{"formula": "full-Heusler Co2MnGa", "xc": "DFT-LDA", "density of electronic states g(E) within roughly 0.2 eV on either side of the Fermi level [states/eV per atom]": 0.557, "⟨vF⟩ [10⁵ m/s]": 1.862, "DOS spin polarization near EF [%]": 79.54, "maximum local spin moment [μ_B]": 2.675, "experiment": "ordered moment = 3 μB (L21, for Mn)"}
{"formula": "Ag5NI2", "sg": "R-3m, No. 166", "xc": "r2SCAN meta-GGA", "formation energy from the elements [eV per atom]": 0.3}
{"formula": "VSn2S6", "sg": "P-3m1, No. 164", "case": "(0001) plane strained biaxially by +1%", "xc": "PBE+D3(BJ)", "strain perpendicular to the (0001) plane [%]": -1.036}
{"formula": "hexagonal boron nitride", "case": "(0001) plane strained biaxially by +2%", "xc": "rev-vdW-DF2", "remark": "doubtful", "mh* (harmonic average over directions) [m_0]": 1.188}
{"formula": "Na2Ga2S3Se", "sg": "Pm, No. 6", "xc": "PET-MAD-S 1.6 (machine-learned potential)", "remark": "doubtful: it relaxed to a cell whose proportions differ from the given one's by over 8%", "lowest ω_opt(Γ) (< 0 if imaginary) [cm^-1]": -58.71}
{"formula": "Hf3TiTe8", "sg": "P2/m", "case": "+1.5% biaxial strain in the (001) plane", "xc": "PBE+D3(BJ)", "maximum first-shell bond length around titanium [Å]": 2.798, "strain perpendicular to the (001) plane [%]": -0.680}
{"formula": "BiTiO3", "sg": "R3m", "case": "at 2.5 GPa", "xc": "DFT (PBEsol)", "volume [Å³ per atom]": 12}
{"formula": "Ba2SrTi3O9", "sg": "P4mm", "case": "-0.8% biaxial strain in the (001) plane", "xc": "rigid-ion Morse (force field)", "remark": "doubtful", "E_strain [meV atom⁻¹]": 1.155, "average in-plane stress (tensile positive) [GPa]": -1.859}
{"formula": "Nb2CN", "sg": "Amm2", "xc": "PET-OMAD-S (machine-learned potential)", "volume [Å³ per atom]": 11}
{"formula": "LiCuS", "sg": "P63/mmc, No. 194", "case": "(0001) plane strained biaxially by +3%", "xc": "DFT (PBE)", "remark": "doubtful", "⟨ε∞⟩": 9.071, "long-wavelength index of refraction (isotropic average)": 3.012}
{"formula": "Pd2Ni2SiGe3", "sg": "Pm, No. 6", "case": "(001) plane strained biaxially by +2%", "xc": "SevenNet-l3i5 (machine-learned potential)", "volume [Å³ per atom]": 15}
{"formula": "boron phosphide", "sg": "Fm-3m, No. 225", "xc": "DFT (PBE)", "density of electronic states g(E) within roughly 0.2 eV on either side of the Fermi level [states/eV per atom]": 0.376, "⟨vF⟩ [10⁵ m/s]": 10.99, "energy relative to wurtzite [meV atom⁻¹]": 1054}
{"formula": "Sn2GeSi", "sg": "Pmm2, No. 25", "case": "+3% biaxial (001) strain at constant perpendicular cell length", "xc": "DFT (PBE)", "remark": "doubtful", "density of electronic states g(E) within roughly 0.2 eV on either side of the Fermi level [states/eV per atom]": 0.076}
{"formula": "Cd5Hg3Te8", "sg": "Pm", "case": "Pm order with 54% unlike pairs", "xc": "r2SCAN meta-GGA", "formation energy from the elements [eV per atom]": -0.4}
{"formula": "MgZnCl4", "sg": "P-4m2, No. 115", "case": "under uniaxial strain of +2% in the [110] direction", "xc": "r²SCAN+D3(BJ)", "E_strain [meV atom⁻¹]": 0.448, "uniaxial tensile stress (negative in compression) [GPa]": 0.323}
{"formula": "CrNbCSi", "sg": "R3m, No. 160", "case": "(0001) plane strained biaxially by +2%", "xc": "LAK", "density of electronic states g(E) within roughly 0.2 eV on either side of the Fermi level [states/eV per atom]": 0.444, "⟨vF⟩ [10⁵ m/s]": 4.365, "DOS spin polarization near EF [%]": -15.48, "maximum local spin moment [μ_B]": 2.125}
{"formula": "β-YDS", "xc": "DFT (PBE)", "CBM effective mass [m_0]": 0.52}
{"formula": "AlB3N4", "sg": "Pm", "xc": "WC", "theoretical energy gap [eV]": 2.6}
{"formula": "MnCl2", "sg": "C2/m", "xc": "r²SCAN0", "total magnetic moment per atom [μB per atom]": 0.0}
{"formula": "Ge2Si", "sg": "P3m1, No. 156", "xc": "PET-OMat-S (machine-learned potential)", "G_VRH [GPa]": 49.60, "Young's modulus (Voigt–Reuss–Hill average) [GPa]": 119.2, "stiffness matrix element C11 [GPa]": 140.7, "stiffness matrix element C12 [GPa]": 34.49, "stiffness matrix element C13 [GPa]": 25.47, "stiffness matrix element C33 [GPa]": 147.4}
{"formula": "Li2TaSbO6", "sg": "R3, No. 146", "xc": "vdW-DF", "CBM effective mass [m_0]": 0.69}
{"formula": "Cu6S2HCl", "sg": "C2, No. 5", "xc": "DFT (PBEsol)", "mean first-shell distance ⟨R⟩ for the Cu site [Å]": 2.074}
{"formula": "HFeO2", "sg": "Pnma", "xc": "DFT (PBEsol)", "theoretical energy gap [eV]": 0.0}
{"formula": "zirconium germanate", "sg": "I41/a, No. 88", "case": "(110) plane strained biaxially by +2.4%", "xc": "DFT (PBEsol)", "E_strain [meV atom⁻¹]": 12.07, "average in-plane stress (tensile positive) [GPa]": 7.711}